- WMo3Se4Te4 (space group Cm), sheet, 2 layers: PET-OMat-S+D3(BJ) (machine-learned potential) cleavage energy 0.61 J/m²
- TiS2 (space group R3m), sheet, 5 layers: r2SCAN+D3(BJ) cleavage energy 0.42 J/m²